Simulation summary

low quartz (SiO₂), C at the Si position next to a Cu interstitial defect (C_Si–Cuᵢ), lowest formation energy configuration for each q
functional: HSEsol
remark: not checked against measurements
P_min (q = +1, E_F at VBM), lowest principal value of the elastic dipole tensor P_ij (P > 0 for expansion): -9.1 eV
middle eigenvalue of the elastic dipole tensor, charge state +1, E_F at the valence band maximum (positive for lattice expansion): -6.1 eV
maximum eigenvalue of the elastic dipole tensor P_ij for q = +1 and E_F = E_VBM (positive = expansive): -1.7 eV